DFT results

PBEsol predicts that Pd₅YMgAs₂ in P4/mmm, No. 123 has a bulk modulus of 134 GPa.
r2SCAN gives Y₃PS₂ (112̄0) in P3̄m1, No. 164 (3.9 Å thick film) a density of states within about 0.2 eV of the Fermi level of 0.723 states/eV per atom.
OFR2 gives Heusler PbPd₂Dy a net magnetic moment of 1.18 μB/atom.
SCAN predicts that Ti₂Si₅C₇ in R3m, No. 160 (remark: doubtful: it includes the strain energy of another functional's geometry) has a formation energy of -0.25 eV/atom.
HSE06 gives Ga substituting for Sc (next to 3 Se and 3 Te) in Sc3Te2Se2 in P-1 (1 in 12) a density of states within about 0.4 eV of the Fermi level of 0.212 states/eV per atom.
r2SCAN predicts that Co₃V (0001) in R3̄m, No. 166 (19.9 Å thick film) (remark: doubtful) has a surface energy of 1.57 J/m2.
r2SCAN gives Ag₃Ti₃S₈ in R3̄m, No. 166 a density of states within about 0.4 eV of the Fermi level of 0.313 states/eV per atom, an elastic constant C11 of 116.1 GPa, an elastic constant C12 of 54.82 GPa, an elastic constant C13 of 60.28 GPa, an elastic constant C33 of 120.3 GPa and an elastic constant C44 of -28.34 GPa.
PBEsol gives B2 CuPd (remark: doubtful: the average over energy may be far from the value at the Fermi level itself, and can even change the other way) a density of states within about 0.4 eV of the Fermi level of 1.144 states/eV per atom.